DFT results

Q: What does r²SCAN with HSE06 band edges give for interstitial B in wurtzite beryllium monoxide (remark: a lower state may be missing; a further charge may be stable)?
A: The lowest stable charge is -3 e.

Q: What does DD-RSH-CAM give for an Ag-for-In substitution in cubic diindium trioxide (Wyckoff 24d, CN = 6 (O), d$_{avg}$ = 2.19 Å)?
A: The lowest stable charge is -1 e.

Q: What does DD-RSH-CAM give for a Pb-for-Ta substitution in B-ditantalum pentoxide (remark: this method missed its lab check)?
A: The lowest stable charge is -3 e.

Task: estimate the r²SCAN with HSE06 band edges result for a Zr-for-Si substitution in low quartz (silicon(IV) oxide) (remark: a further charge may be stable; the carriers may be the host's own).
Answer: lowest stable charge -2 e

Q: What does r²SCAN with HSE06 band edges give for a Cr-for-Mg substitution in magnesium aluminium oxide spinel (remark: this method missed its lab check)?
A: The lowest stable charge is -1 e.

Q: What does r²SCAN with HSE06 band edges give for a Ga-for-Zr substitution in zircon-type ZrSiO$_{4}$ (remark: a charge may not be stable; the carriers may be the host's own; this method missed its lab check)?
A: The lowest stable charge is -3 e.

Task: estimate the HSE06 result for interstitial Ti in orthorhombic Si$_{2}$ON$_{2}$ (disilicon dinitride oxide) (No. 36) (remark: a lower state may be missing; the carriers may be the host's own; a charge may not be stable; this method missed its lab check).
Answer: lowest stable charge -3 e

Q: What does DD-RSH-CAM give for interstitial Ru in monoclinic ordered Sc$_{0.125}$Al$_{0.875}$N (No. 8) (chemically ordered alloy) (remark: a lower state may be missing; this method missed its lab check)?
A: The lowest stable charge is -2 e.

Task: estimate the DD-RSH-CAM result for a Sb-for-Ga substitution in CuAu-I Ga$_{0.5}$Al$_{0.5}$As (chemically ordered alloy) (remark: a charge may not be stable).
Answer: lowest stable charge -1 e

Q: What does HSE06 give for interstitial Cr in C40 moly disilicide (remark: a lower state may be missing; a further charge may be stable; this method missed its lab check)?
A: The lowest stable charge is -2 e.

Task: estimate the r²SCAN with HSE06 band edges result for a Cu-for-Ta substitution in orthorhombic Ta$_{3}$N$_{5}$ (tritantalum pentanitride) (No. 63) (Wyckoff position 8f, coordinated by 6 N at 2.09 Å on average) (remark: a charge may not be stable; this method missed its lab check).
Answer: lowest stable charge -4 e

Task: estimate the HSE06 result for interstitial Ti in InP (indium monophosphide) (remark: a lower state may be missing; a further charge may be stable; this method missed its lab check).
Answer: lowest stable charge 0.00 e

Task: estimate the DD-RSH-CAM result for a Li-for-Si substitution in zincblende Ge$_{0.5}$Si$_{0.5}$ (remark: a further charge may be stable).
Answer: lowest stable charge -2 e

Q: What does HSE06 give for a Cr-for-C substitution in 4H-carborundum (at the 2a Wyckoff position with 4 Si nearest neighbours, average distance 1.89 Å) (remark: this method missed its lab check)?
A: The lowest stable charge is -1 e.

Task: estimate the r²SCAN+rVV10 with HSE06 band edges result for a Ru-for-Cd substitution in greenockite (cadmium monosulfide) (remark: a charge may not be stable).
Answer: lowest stable charge -1 e

Task: estimate the DD-RSH-CAM result for interstitial Fe in tetragonal ordered Ge$_{0.25}$Si$_{0.75}$ (No. 115) (chemically ordered alloy) (remark: a lower state may be missing; a further charge may be stable; this method missed its lab check).
Answer: lowest stable charge 0.00 e